Computed values

Crystal & Space group & Case & Functional & Charge-state transition level (1+/0) referenced to the VBM [eV] & Charge-state transition level (1+/0) under the CBM [eV] & Charge-state transition level (0/1-) referenced to the VBM [eV] & Charge-state transition level (0/1-) under the CBM [eV] \\
\hline
Al$_2$CS & I$\bar{4}$2d & B dopant on a C site & HSE & 0.69 & 1.83 & 1.46 & 1.06 \\